Simulation summary

the RuRh$_2$NiAl$_4$(110) surface in P4mm (10.5 Å film) was studied in r²SCAN, where its work function equals 4.83 eV.